Simulation summary

With PBEsol (partly with r2SCAN force constants) + T-matrix and Boltzmann transport, we obtain for Y_B in c-boron monoarsenide (neutral, Y relaxed off the site, like an interstitial beside a vacancy, 1e20 defects/cm³) (remark: the same calculation in r2SCAN missed its lab check; from a small supercell, whose images affect the defect strongly) an average phonon-defect scattering rate at 1.5 THz due to force-constant changes only of 1.2 ns⁻¹, an average phonon-defect scattering rate at 2 THz due to force-constant changes only of 4.9 ns⁻¹, an average phonon-defect scattering rate at 3 THz due to force-constant changes only of 130 ns⁻¹, an average phonon-defect scattering rate at 4 THz due to force-constant changes only of 130 ns⁻¹, an average phonon-defect scattering rate at 6 THz due to force-constant changes only of 85 ns⁻¹ and an average phonon-defect scattering rate at 8 THz due to force-constant changes only of 85 ns⁻¹.